At the r2SCAN level, Na3HF2 (Immm, No. 71) (-1.6% [001] uniaxial strain) shows a computed energy gap of 5.3 eV.
At the HSE06 level, Ca2AlSi (Amm2, No. 38) shows a computed energy gap of 0.0 eV.
At the r2SCAN level, Sc6WO12 (R-3, No. 148) ([1-100], [0001] shear strain component = +5.4%) shows a computed energy gap of 3.5 eV.
At the B3PW91 level, manganese(II) hexafluorotitanate (MnTiF6) (R-3, No. 148) shows a computed energy gap of 4.0 eV.
At the r2SCAN level, Cu3CeBi2 (P-3m1, No. 164) shows a computed energy gap of 0.0 eV.
At the BEEF-vdW level, LuWO4 (P2/c) (+2.4% biaxial strain in the (010) plane, other dimensions held) shows a computed energy gap of 0.0 eV.
At the GW (G₀W₀@r2SCAN) level, ordered Sn0.5Ge0.5O2 (I-4m2, No. 119) ((001) in-plane biaxial strain of -1.6%) shows a computed energy gap of 3.6 eV.
At the WC level, CsRbCd2P2 (P-3m1) shows a computed energy gap of 0.2 eV.
According to SCAN+rVV10, LuAl2N3 (Imm2, No. 44) has a computed energy gap of 2.6 eV.
According to PBE0-1/3, TaNb3Ni4Ga4 (P-43m) has a computed energy gap of 1.0 eV.
At the rMS-RPBEl level, Sc2AgGa (Fm-3m, No. 225) shows a computed energy gap of 0.0 eV.
At the r2SCAN level, ordered Si0.25Ge0.75C (Pm, No. 6) shows a computed energy gap of 0.0 eV.